DFT results

Formula; System; Method; Remark; D(0 K) [eV]
gas-phase dissociation Co(acac)⁻ → Co⁻ + acac; acac: acetylacetonato; ωB97M-V//ωB97X-D3(BJ); not checked against measurements; 3.24
gas-phase dissociation BH(NMe2)⁻ → B(NMe2) + H⁻; -; ωB97M-V//ωB97X-D3(BJ); "not checked against measurements; the ion is at best metastable"; 2.06
breakup of the free InF2(OH)⁻ ion into separated InF2 and OH⁻ fragments; -; ωB97M-V//ωB97X-D3(BJ); not checked against measurements; 3.74
gas-phase dissociation BCl2(OSiMe3)⁺ → BCl2 + OSiMe3⁺ (rearranged); -; ωB97M-V//ωB97X-D3(BJ); not checked against measurements; 2.79
the gas-phase dissociation HfF(NMe2)⁻ → HfF + NMe2⁻; -; ωB97M-V//ωB97X-D3(BJ); not checked against measurements; 3.67
gas-phase dissociation MoO2Cl(OEt)⁺ → MoO2(OEt) + Cl⁺; -; ωB97M-V//ωB97X-D3(BJ); "not checked against measurements; the ion is at best metastable"; 6.76
gas-phase dissociation TiCpH3⁺ (rearranged) → TiCpH2⁺ (rearranged) + H; -; ωB97M-V//ωB97X-D3(BJ); "not checked against measurements; unsure, as CCSD(T) disagrees"; 1.96
gas-phase dissociation Hhfac⁺ → CF3CCHC(O)CF3⁺ (rearranged) + OH; parent molecule: hexafluoroacetylacetone (enol); ωB97M-V//ωB97X-D3(BJ); not checked against measurements; 3.40
gas-phase dissociation NiH(dmap)⁻ → Ni(dmap)⁻ + H; dmap: 1-dimethylamino-2-propoxo; ωB97M-V//ωB97X-D3(BJ); "not checked against measurements; a ground state's spin is unsure"; 3.43
gas-phase dissociation HfCp2Cl⁺ → HfCpCl⁺ + Cp; -; ωB97M-V//ωB97X-D3(BJ); not checked against measurements; 5.20
gas-phase dissociation BMe2(OMe)⁺ → BMe2 + OCH3⁺ (rearranged); -; ωB97M-V//ωB97X-D3(BJ); not checked against measurements; 3.46
gas-phase elimination of an atomic oxygen anion from IrO4⁻ to leave IrO3; -; ωB97M-V//ωB97X-D3(BJ); "not checked against measurements; unsure, as CCSD(T) disagrees; the double hybrid and the other functionals disagree"; 4.16
the gas-phase dissociation IrCp(CO)(OH2)⁻ (in loosely held pieces) → IrCp(CO)⁻ + H2O; -; ωB97M-V//ωB97X-D3(BJ); not checked against measurements; 0.53
gas-phase dissociation GeCp(OH)⁺ (rearranged) → GeCp⁺ + OH; -; ωB97M-V//ωB97X-D3(BJ); not checked against measurements; 1.11
gas-phase dissociation SiMe2(OEt)2⁺ → SiMe2(OEt) + OEt⁺ (rearranged); -; ωB97M-V//ωB97X-D3(BJ); not checked against measurements; 2.33
gas-phase dissociation tBuCl⁺ → CH3CClCH3 + CH3⁺; parent molecule: tert-butyl chloride; ωB97M-V//ωB97X-D3(BJ); "not checked against measurements; the ion is at best metastable"; 3.11
gas-phase dissociation RhCp(NMe3)⁺ → RhCp⁺ + NMe3; -; ωB97M-V//ωB97X-D3(BJ); not checked against measurements; 2.17
gas-phase fragmentation of the rearranged CoBr3⁺ cation to Br⁺ and neutral CoBr2; -; ωB97M-V//ωB97X-D3(BJ); not checked against measurements; 3.22
gas-phase dissociation SiMe2(OEt)⁺ → SiMe(OEt)⁺ + CH3; -; ωB97M-V//ωB97X-D3(BJ); not checked against measurements; 4.16
breakup of the free Si2H5(NiPr2)⁻ ion into separated SiH2(NiPr2) and SiH3⁻ fragments; parent molecule: (diisopropylamino)disilane; ωB97M-V//ωB97X-D3(BJ); "not checked against measurements; the ion is at best metastable"; 1.08
gas-phase dissociation RhCp(PH3)⁻ → Rh(PH3)⁻ + Cp; -; ωB97M-V//ωB97X-D3(BJ); "not checked against measurements; a ground state's spin is unsure"; 3.57
gas-phase dissociation InMe2(NiPr2)⁺ → InMe(NiPr2)⁺ + CH3; -; ωB97M-V//ωB97X-D3(BJ); not checked against measurements; 1.66
gas-phase elimination of an atomic chlorine anion from MoF2Cl2⁻ to leave MoF2Cl; -; ωB97M-V//ωB97X-D3(BJ); not checked against measurements; 2.37
gas-phase dissociation Rh(thd)(CO)⁺ → Rh(CO) + thd⁺ (rearranged); thd: 2,2,6,6-tetramethyl-3,5-heptanedionato; ωB97M-V//ωB97X-D3(BJ); not checked against measurements; 2.14
the gas-phase dissociation SnMe2Et⁻ → SnMe2⁻ + C2H5; -; ωB97M-V//ωB97X-D3(BJ); not checked against measurements; 2.34
the gas-phase dissociation ZrFCl3⁻ → ZrCl3⁻ + F; -; ωB97M-V//ωB97X-D3(BJ); "not checked against measurements; a ground state's spin is unsure"; 6.51
gas-phase dissociation GeH2MeCl⁺ → GeH2Me⁺ + Cl; -; ωB97M-V//ωB97X-D3(BJ); not checked against measurements; 1.29
gas-phase elimination of an atomic chlorine anion from SrCl2⁻ to leave SrCl; -; ωB97M-V//ωB97X-D3(BJ); not checked against measurements; 2.34
the gas-phase dissociation ZnEt(NHtBu)⁻ → Zn(NHtBu) + C2H5⁻; -; ωB97M-V//ωB97X-D3(BJ); "not checked against measurements; the ion is at best metastable"; 2.92
gas-phase elimination of an atomic fluorine anion from SnF3(NH2)⁻ to leave SnF2(NH2); -; ωB97M-V//ωB97X-D3(BJ); not checked against measurements; 3.06
gas-phase dissociation AsCl2(NEt2)⁺ → AsCl2 + NEt2⁺ (rearranged); -; ωB97M-V//ωB97X-D3(BJ); "not checked against measurements; the ion is at best metastable"; -0.61
gas-phase fragmentation of NbO2F⁺ to O⁺ and neutral NbOF; -; ωB97M-V//ωB97X-D3(BJ); not checked against measurements; 9.72